DFT results

| Compound | Method | Remark | Distance to the nearest Al atom (at the easiest hop's saddle) [Å] | Height above the clean surface's outermost atom (at the easiest hop's saddle) [Å] | Magnitude of its Hirshfeld spin moment (at the easiest hop's saddle) [μB] |
|---|---|---|---|---|---|
| adsorbed Mo monomer on compressively strained Al(111) (1.5%, biaxial) | r2SCAN+rVV10 | a lower site may have been missed; functionals disagree on its spin | 2.58 | 1.94 | 3.51 |